[transition-state theory on rev-vdW-DF2//r2SCAN+rVV10] bare cubic TaN(100), distorted, reaction RuCpEt(CO)2 → C9H9O2Ru* + H* (by C-H scission, on the surface's metal atoms; RuCpEt(CO)2 = dicarbonyl(cyclopentadienyl)(ethyl)ruthenium), 1.54 nm² cell, gas at 10 Pa (remark: this method missed its lab check on sticking probabilities; a structure isn't fully relaxed; assumes that the H is carried off; its electronic state is in doubt; the ideal slab's distortion is peculiar to this cell; with estimated vibrations): log10(r_net / s⁻¹) per site at 150 °C, competing reactions neglected = -2.2, log10(r_net / s⁻¹) per site at 250 °C, competing reactions neglected = 0.7, log10(r_net / s⁻¹) per site at 350 °C, competing reactions neglected = 2.7, log10(r_net / s⁻¹) per site at 450 °C, competing reactions neglected = 3.8
[optB88-vdW//r2SCAN+rVV10] bare TiN(100) slab, iodoethane adsorbed, in-plane cell area 1.16 nm² (remark: not checked against measurements): molecular adsorption energy (negative if bound) = -0.70 eV
[transition-state theory on optB88-vdW//r2SCAN+rVV10] bare W(110), reaction Hf(NMe2)4 → C8H23HfN4* + H* (by C-H scission; Hf(NMe2)4 = tetrakis(dimethylamido)hafnium) at a full inhibitor layer of phenol (bound by phenol → C6H5O* + ½ H2; 2.7 per nm²), 1.48 nm² cell, gas at 10 Pa (remark: not checked against measurements; with estimated vibrations): Arrhenius activation energy of the surface reaction starting from the adsorbed state at 250 °C = 0.67 eV, log10 of the rate constant from the adsorbed state in s⁻¹ at 250 °C = 2.0, log10 of the reactive sticking coefficient at 250 °C = -6.7
[transition-state theory on r2SCAN+rVV10] amorphous HfO2 surface bearing 6.7 OH groups per nm², H2O adsorbed on a full inhibitor layer of iodoethane (bound by EtI → C2H5* + I*; 1.7 per nm²), surface cell area 1.19 nm², p = 10 Pa (remark: this method missed its lab check on layers' densities and losses; one patch of a glass that a learned potential made): log10 of the equilibrium fractional coverage of the molecular (non-dissociated) precursor state at 250 °C, ignoring its reactions = -4.0
[transition-state theory on optB88-vdW//r2SCAN+rVV10] bare Cu(111), reaction [C6H6N]* + Ir(MeCp)(chd) → MeCp* + [C6H6N]Ir(chd) (Ir(MeCp)(chd) = (1,3-cyclohexadiene)(methylcyclopentadienyl)iridium) at a full inhibitor layer of aniline (bound by aniline → C6H6N* + ½ H2; 5.4 per nm²), 1.48 nm² cell, gas at 10 Pa (remark: not checked against measurements; a surface atom is drawn up, over an unknown barrier; an inhibitor lifts off the surface, over an unknown barrier; from a constrained structure, not a true saddle; the final products' energy is unknown; with estimated vibrations): log10(r_net / s⁻¹) per site at 150 °C, competing reactions neglected = -30.2, log10(r_net / s⁻¹) per site at 250 °C, competing reactions neglected = -24.5, log10(r_net / s⁻¹) per site at 350 °C, competing reactions neglected = -20.7
[transition-state theory on optB88-vdW//r2SCAN+rVV10] Si(110), with one H on each top Si atom, reaction Si-H* + GeCl4 → Si-GeCl3* + HCl, 1.25 nm² cell, gas at 10 Pa (remark: r2SCAN+rVV10 missed its lab check on sticking probabilities; with estimated vibrations): log10 of the rate constant from the adsorbed state in s⁻¹ at 250 °C = -8.9
[transition-state theory on r2SCAN+rVV10] amorphous SiO2 with 4.1 OH per nm², reaction [C4H10O2Si]H* + Ru(EtCp)2 → [C4H10O2Si]Ru(EtCp)* + EtCpH (Ru(EtCp)2 = bis(ethylcyclopentadienyl)ruthenium) at a full inhibitor layer of butyltrihydroxysilane (bound by Si(nBu)(OH)3 + H* → SiC4H11O2* + H2O; 2.8 per nm²), less one molecule per cell,, 1.45 nm² cell, gas at 10 Pa (remark: not checked against measurements; one patch of a glass that a learned potential made; the separated products may be too high; the slab has a lower form; with estimated vibrations): log₁₀ of the Arrhenius prefactor for desorption of the gaseous reaction product, in s⁻¹, at 250 °C = 20.5, decadic logarithm of the rate constant for release of the gaseous product from the surface in s⁻¹ at 250 °C = 5.3
[r2SCAN+rVV10] clean (0001) facet of Ru, bis(acetylacetonato)dicarbonylruthenium adsorbed on a full inhibitor layer of acetic acid (bound by AcOH → C2H3O2* + ½ H2; 7.6 per nm²), in-plane cell area 1.57 nm²: closest H···H contact between the adsorbed molecule and the inhibitor layer = 2.18 angstrom, height of the precursor Ru atom above the topmost heavy atom of the undisturbed layer = 4.5 angstrom, Q_Bader(adsorbate) = -0.01 e